First-principles data

Task: estimate the LAK result for Ge2PbC3 (#156).
Answer: DOS near E_F (about ±0.4 eV) 0.129 states/eV per atom

Task: estimate the DFT-PBE result for rock-salt KCl (Fm-3m).
Answer: computed min. direct gap 5.097 eV
As measured, it has a band gap of 8.5 eV (NaCl structure, approximate value).

Q: What does DFT-PBEsol give for a (110) slab of HfSr2SiO6 (#225) (d_slab = 8.2 Å)?
A: The conduction band minimum below the vacuum level is 3.9 eV.

Q: What does DFT-PBE give for a (100) slab of FeCeSi (#129) (d_slab = 4.0 Å)?
A: The max. atomic spin moment m_s is 0.278 μ_B.

Task: estimate the DFT-PBEsol result for a (10-10) slab of MnNb (#166) (d_slab = 6.0 Å) (remark: doubtful).
Answer: DOS near E_F (about ±0.2 eV) 1.254 states/eV per atom

Task: estimate the DFT (LDA) result for a (110) slab of AlCuTi2 (#47) (d_slab = 9.2 Å).
Answer: work function 4.5 eV

Q: What does PET-OMAD-S (machine-learned potential) give for Mg6AsP2Br3 (#155)?
A: The V/N is 25 Å3/atom.

Q: What does PW91 give for a (110) slab of InPdLi2 (#216) (d_slab = 8.9 Å) (remark: doubtful: it includes the strain energy of another functional's geometry)?
A: The surface energy σ is 0.8 J/m².

Q: What does DFT (LDA) give for a free-standing 2D crystal of boron nitride (#42) (1 monolayer)?
A: The ionization potential (IP) is 6.1 eV.

Q: What does DFT-PBEsol give for NiCoSr2O5 (#123)?
A: The DOS near E_F (about ±0.4 eV) is 0.674 states/eV per atom, the spin polarization near E_F is -79.28 % and the max. atomic spin moment m_s is 2.298 μ_B.

Task: estimate the DFT (LDA) result for a free-standing 2D crystal of niobium disulphide (#166) (1 monolayer).
Answer: cleavage energy E_cl 0.3 J/m²

Task: estimate the DFT-r2SCAN result for NbTaP2O10 (#99).
Answer: G_H 68.36 GPa, VRH-averaged elastic modulus E 174.0 GPa, highest Gamma-point phonon wavenumber of the calculated cell 1181 cm^-1, mixing enthalpy with respect to P4/nmm NbPO5 and P4/nmm TaPO5 0.817 meV per atom, VRH Poisson's ratio 0.272 and isotropic aggregate V_P 6.678 km/s